Calculated properties

diffusion of the interstitial O along the coincidence interface of Al3Sc(111) with N-terminated WC-type TaN(0001), matched at 1:4 surface cells, rotated by 0°, TaN strained by -1.6% and -1.6% / r2SCAN (remark: this method missed its lab check; an idealized interface) / segregation energy from the same defect in bulk Al3Sc (negative if bound) -1.20 eV
bare α-quartz SiO2(0001), closed by siloxane bridges, Al atom (bonded to O and 2 C, and to O of the surface) of intact adsorbed AlMe2(OiPr), coverage 0.70 per nm² / r2SCAN ΔSCF on r2SCAN+rVV10 geometries (remark: not checked against measurements) / core-level Al 2p3/2 binding-energy shift (relative to Al bonded to O and 2 C in gaseous AlMe2(OiPr)) -0.07 eV / initial-state part of the Al 2p3/2 shift (relative to Al bonded to O and 2 C in gaseous AlMe2(OiPr)) 0.73 eV / final-state (screening) part of the Al 2p3/2 shift (relative to Al bonded to O and 2 C in gaseous AlMe2(OiPr)) -0.80 eV